First-principles data

| compound | system | method | remark | result |
|---|---|---|---|---|
| first transition state in the aqueous cleavage of the Si-Si bond of SiH2(OH)-SiF3 (a cluster model of silicon) by HF | 3 further explicit waters, etchant at 1 mol/L, associative path; at this point: Si-F forms and 2 H transfers | B3LYP-D4/C-PCM | - | distance between the central Si and the leaving Si 2.345 Å; magnitude of the imaginary frequency ν‡ 490 cm^-1; incipient Si–F bond length 1.938 Å; ∠(forming bond, bond to LG) 78 ° |
| first intermediate in the aqueous cleavage of the Si-Si bond of Si(BH3⁻)(SiH3)(OH)-SiH3 (a cluster model of silicon with boron) by OH⁻ | 3 further explicit waters, etchant at 1 mol/L, associative path; at this point: adduct | B3LYP-D4/C-PCM | continuum solvation is poor at so high a charge | distance between the central Si and the leaving Si 2.564 Å |
| first transition state in the aqueous cleavage of the Si-Si bond of Si(SiH3)2(OH)-SiH3 (a cluster model of silicon) by water | 4 further explicit waters, in pure water, associative path; at this point: Si-O forms and 2 H transfers | B3LYP-D4/C-PCM | - | distance between the central Si and the leaving Si 2.360 Å; magnitude of the imaginary frequency ν‡ 450 cm^-1; incipient Si–O bond length 1.890 Å; ∠(forming bond, bond to LG) 92 ° |
| first transition state in the aqueous oxidation of the Si-Si bond of SiH2(OH)-SiH2OH (a cluster model of silicon) by H2O2 | 3 further explicit waters, etchant at 1 mol/L, multistep oxidation; at this point: Si-O forms and 3 H transfers | B3LYP-D4/C-PCM | - | distance between the central Si and the leaving Si 2.362 Å; magnitude of the imaginary frequency ν‡ 500 cm^-1; incipient Si–O bond length 1.882 Å; ∠(forming bond, bond to LG) 92 ° |
| third transition state in the aqueous cleavage of the Si-Si bond of SiF-Si across the dimer of a nine-atom cage cut from Si(100) and capped with H (a cluster model of silicon) by HF2⁻ | 3 further explicit waters, etchant at 1 mol/L, associative path; at this point: Si-O forms and 2 H transfers | B3LYP-D4/C-PCM | - | distance between the central Si and the leaving Si 4.685 Å; magnitude of the imaginary frequency ν‡ 945 cm^-1; incipient Si–O bond length 2.769 Å; ∠(forming bond, bond to LG) 39 ° |
| the intermediate in the aqueous cleavage of the Si-Si bond of SiH2(SiH3)-SiH3 (a cluster model of silicon) by HF with acetic acid | 3 further explicit waters, etchant at 1 mol/L, its parts already together, associative path; at this point: adduct | B3LYP-D4/C-PCM | - | distance between the central Si and the leaving Si 2.456 Å; new Si–F bond length 1.931 Å; angle between the newly bound group and the leaving group at the reaction center 177 ° |
| third transition state in the aqueous cleavage of the Si-Si bond of Si(OH)3-SiH3 (a cluster model of silicon) by water (helped by NH3) | 3 further explicit waters, etchant at 1 mol/L, associative path; at this point: H transfer | B3LYP-D4/C-PCM | - | distance between the central Si and the leaving Si 4.062 Å; magnitude of the imaginary frequency ν‡ 1043 cm^-1 |
| third transition state in the aqueous cleavage of the Si-Si bond of SiH(GeH3)2-SiH3 (a cluster model of SiGe) by OH⁻ | 3 further explicit waters, etchant at 1 mol/L, associative path; at this point: H transfer | B3LYP-D4/C-PCM | - | distance between the central Si and the leaving Si 4.045 Å; magnitude of the imaginary frequency ν‡ 792 cm^-1 |
| the intermediate in the aqueous cleavage of the Si-Si bond of Si(OSiH3)2(SiH3)-SiH3 (a cluster model of silicon under its native oxide) by water | 3 further explicit waters, in pure water, direct path with no adduct; at this point: with the bond broken and a new group on the center | B3LYP-D4/C-PCM | - | distance between the central Si and the leaving Si 4.050 Å |
| the second transition state in the aqueous cleavage of the Si-Si bond of Si(OH)-Si under the dimer of a nine-atom cage cut from Si(100) and capped with H (a cluster model of silicon) by HF | 3 further explicit waters, etchant at 1 mol/L, associative path; at this point: Si-Si breaks | B3LYP-D4/C-PCM | - | distance between the central Si and the leaving Si 3.477 Å; magnitude of the imaginary frequency ν‡ 78 cm^-1 |
| third transition state in the aqueous cleavage of the Si-Si bond of Si(SiH3)(OH)F-SiH3 (a cluster model of silicon) by F⁻ | 3 further explicit waters, etchant at 1 mol/L, associative path; at this point: 2 H transfers | B3LYP-D4/C-PCM | - | distance between the central Si and the leaving Si 4.089 Å; magnitude of the imaginary frequency ν‡ 1182 cm^-1 |
| aqueous Si(SiH3)3-SiH3 | before any attack on the bond shown by the dash | B3LYP-D4/C-PCM | - | distance between the central Si and the leaving Si 2.345 Å |
| intermediate in the aqueous oxidation of the Si-Si bond of Si(SiH3)(NH2)(OH)-SiH3 (a cluster model of silicon with nitrogen) by H2O2 | 3 further explicit waters, etchant at 1 mol/L, multistep oxidation; at this point: adduct | B3LYP-D4/C-PCM | - | distance between the central Si and the leaving Si 2.362 Å |
| first transition state in the aqueous oxidation of the Si-Si bond of SiH3-SiH3 (a cluster model of silicon) by H2O2 with NH3 | 3 further explicit waters, etchant at 1 mol/L, its parts already together, multistep oxidation; at this point: Si-O forms | B3LYP-D4/C-PCM | - | distance between the central Si and the leaving Si 2.352 Å; magnitude of the imaginary frequency ν‡ 74 cm^-1; incipient Si–O bond length 2.142 Å; ∠(forming bond, bond to LG) 86 ° |
| oxidative addition reaction PtCl2(CO) + Si2H6 → Pt(SiH3)2Cl2(CO) in the gas phase | - | ωB97X-D3(BJ) | a species has a lower, rearranged form | length of the broken Si–Si bond at the product geometry 2.83 Å; MBO(Si···Si) in the product, broken bond 0.28; Pt-Si distance (shorter new bond in the product) 2.35 Å; Pt-Si Mayer bond order (shorter new bond in the product) 0.74; Pt-Si distance (longer new bond in the product) 2.36 Å; Pt-Si Mayer bond order (longer new bond in the product) 0.74 |
| third transition state in the aqueous cleavage of the Si-Si bond of SiH3-SiH3 (a cluster model of silicon) by OH⁻ | 3 further explicit waters, etchant at 1 mol/L, associative path; at this point: H transfer | B3LYP-D4/C-PCM | - | distance between the central Si and the leaving Si 4.174 Å; magnitude of the imaginary frequency ν‡ 695 cm^-1 |